We ran transition-state theory on optB88-vdW//r2SCAN+rVV10 on the reaction C6H18NSi2* → CH3* + C5H15NSi2* at a full inhibitor layer of hexamethyldisilazane (bound by SiMe3(NHSiMe3) → Si2C6H18N* + ½ H2; 1.7 per nm²) on clean TiN(100) (in-plane cell area 1.78 nm²) (remark: r2SCAN+rVV10 missed its lab check on layers' densities and losses; an unconfirmed saddle; the saddle may be that of another motion; with estimated vibrations) and found that its Arrhenius activation energy of the forward reaction (250 °C) is 1.68 eV, its log10 of the rate constant of the forward reaction in s⁻¹ (250 °C) is -2.7 and its log10 of the forward rate per site in s⁻¹, ignoring the reverse reaction (250 °C) is -2.7.

We ran transition-state theory on rev-vdW-DF2//r2SCAN+rVV10 on ZrCl4 adsorbed on a full inhibitor layer of (dimethylamino)trimethylsilane (bound by SiMe3(NMe2) + H* → SiC3H9* + C2H7N; 2.5 per nm²), less one molecule per cell, on amorphous HfO2 with 6.7 OH per nm² (1.19 nm² cell) (remark: not checked against measurements; one patch of a glass that a learned potential made; with estimated vibrations) and found that its Arrhenius activation energy of molecular desorption (250 °C) is 1.79 eV, its log10 of the rate constant of molecular desorption in s⁻¹ (150 °C) is -2.3, its log10 of the rate constant of molecular desorption in s⁻¹ (250 °C) is 1.8 and its log10 of the rate constant of molecular desorption in s⁻¹ (350 °C) is 4.6.